{"compound": "Hf2Ag", "space_group": "I4/mmm, no. 139", "method": "DFT (PBE)", "cell length a [Å]": 3.216, "c [Å]": 12.03, "density [g/cm³]": 12.41, "average nearest-neighbor distance ⟨d_NN⟩ [Å]": 3.021, "shortest nearest-neighbor distance [Å]": 3.021}
{"compound": "TaNb", "space_group": "Cmmm, no. 65", "system": "(010) facet, 4.6-Å-thick slab", "method": "DFT (PBEsol)", "γ_surf [J m⁻²]": 2.47}
{"compound": "rubidium auride (RbAu)", "space_group": "Pm-3m, no. 221", "system": "(110) facet, 8.9-Å-thick slab", "method": "HSE06@PBE", "CBM depth below vacuum [eV]": 2.70}
{"compound": "δ′-niobium(III) nitride", "space_group": "P63/mmc, no. 194", "method": "DFT (PBE)", "D(E) averaged from about 0.2 eV below to about 0.2 eV above E_F [states/eV per atom]": 0.206, "mean Fermi velocity ⟨v_F⟩ [10⁵ m/s]": 4.485}
{"compound": "boron monophosphide (BP)", "space_group": "Fmm2, no. 42", "lab value": "BP (sphalerite, F-43m): density 2.97 g/cm³ (theoretical (X-ray) density)", "method": "rev-vdW-DF2", "cell length a [Å]": 3.217, "lattice parameter b [Å]": 7.302, "c [Å]": 5.556, "density [g/cm³]": 2.126, "average nearest-neighbor distance ⟨d_NN⟩ [Å]": 1.854, "mean layer spacing [Å]": 3.651}
{"compound": "HfTiV4H8", "space_group": "I-4", "method": "PET-MAD-S 1.6 (machine-learned potential)", "bulk modulus K [GPa]": 153}
{"compound": "trigermanium tetranitride (Ge3N4)", "system": "slab cut parallel to the (0001) plane, approximately 8 Å thick", "method": "RPBE", "CBM depth below vacuum [eV]": 4.96}
{"compound": "MgZnO2", "space_group": "P-4m2, no. 115", "system": "neutral vacancy on the Zn sublattice (V_Zn), supercell of 32 atoms", "lab value": "Mg0.5Zn0.5O (alloy): band gap 4.5 eV (film)", "method": "r2SCANh", "calculated maximum gap around the Fermi energy [eV]": 2.904, "calculated occupied-unoccupied gap [eV]": 0.237, "total spin magnetic moment of the cell [μ_B]": 2, "maximum site-projected spin moment [μ_B]": 0.327}
{"compound": "In3AlGa2P6", "space_group": "P31m", "system": "neutral In interstitial, 36-atom cell", "method": "DFT-LDA", "calculated maximum gap around the Fermi energy [eV]": 0.304, "calculated occupied-unoccupied gap [eV]": 0.000}
{"compound": "TiSnS3Se", "space_group": "P3m1, no. 156", "system": "neutral Sn-on-Ti antisite defect (Sn_Ti), 24-atom cell, chemical potentials of the pure elements", "method": "MACE-MPA-0 (machine-learned potential)", "remark": "doubtful: it includes the strain energy of another functional's geometry", "ΔE_f [eV]": 2.68}
{"compound": "Fe3PtNi8", "space_group": "Pmmm, no. 47", "method": "EAM (force field)", "bulk modulus K [GPa]": 169}
{"compound": "YIr2Si2", "space_group": "I4/mmm, no. 139", "system": "(100) facet, 6.0-Å-thick slab", "method": "DFT-LDA", "remark": "doubtful", "D(E) averaged from about 0.2 eV below to about 0.2 eV above E_F [states/eV per atom]": 0.493}